Calculated properties

C₁₂H₈CoN₄O₂ (space group P2₁/c, no. 14) was studied in r2SCAN+rVV10, where its elastic constant C11 equals 80.3 GPa, its elastic constant C12 equals 24.0 GPa, its elastic constant C13 equals 34.2 GPa, its elastic constant C22 equals 41.6 GPa, its elastic constant C23 equals 34.1 GPa and its elastic constant C33 equals 47.7 GPa. Within r²SCAN, Np₂O₂Se (space group P3̄m1, no. 164) is found to have an electron density-of-states effective mass of 2.5 m_e, an effective density of states for electrons at T = 300 K of 1e+20 cm⁻³, an energy separation to the next conduction band of the same spin of 0.12 eV, an effective hole mass of 6.2 m_e, a m*_DOS,h of 14 m_e and a NV (300 K) of 1.3e+21 cm⁻³. Within r²SCAN, Sc₂NiRu (space group P4/mmm, no. 123) is found to have a bulk modulus K of 136 GPa. KV₂(P₂O₇)₂ (space group P1̄, no. 2) was studied in r2SCAN+U, where its V NQCC (absolute value) equals 8.32 MHz and its highest nuclear quadrupole resonance frequency of vanadium equals 1.66 MHz.